Compound; Space group; Method; Colour CIELAB (L*); Colour CIELAB (a*); Colour CIELAB (b*); Colour CIELAB (C*)
Au3Ga2Bi2; C2/m, monoclinic; DFT (r2SCAN); 84; 1; 1; 2
LaCu2; P6/mmm, hexagonal; DFT (r2SCAN); 81; 16; 15; 21
Sc6SiAs2Se3; C2/m; DFT (r2SCAN); 66; 1; 2; 2
Ti3Nb2Ga2; R-3m, rhombohedral; DFT (r2SCAN); 80; 0.00; 3; 3
Ba2Cu4SnGe3; P-4m2, tetragonal; DFT (r2SCAN); 72; 6; 11; 12
HoPtGa; Pnma, orthorhombic; DFT (r2SCAN); 74; 2; 8; 8
HfZrAsP; P63mc, hexagonal; DFT (r2SCAN); 74; -1; 4; 4
Ta5Nb4Ir; P4/mmm, tetragonal; DFT (r2SCAN); 81; 3; 9; 10
Fe3Co; Cmmm, orthorhombic; DFT (r2SCAN); 79; 2; 3; 3
BaAuZn2P; I4mm, tetragonal; DFT (r2SCAN); 71; 1; -2; 2
HfTaTe4; C2/m, monoclinic; r2SCAN+rVV10; 63; 6; 4; 7
Y2Ag2In; P4/mbm, tetragonal; DFT (r2SCAN); 75; 4; 0.00; 4
Pd5Si; C2/m, monoclinic; DFT (r2SCAN); 80; 1; 5; 5
Zr6MnSi2; P-62m, hexagonal; DFT (r2SCAN); 78; 1; 3; 3
Zr3Ru4Al; R-3m; DFT (r2SCAN); 76; 0.00; -1; 1
Sc2ZrIr3; P4/mmm, tetragonal; DFT (r2SCAN); 76; 3; 12; 12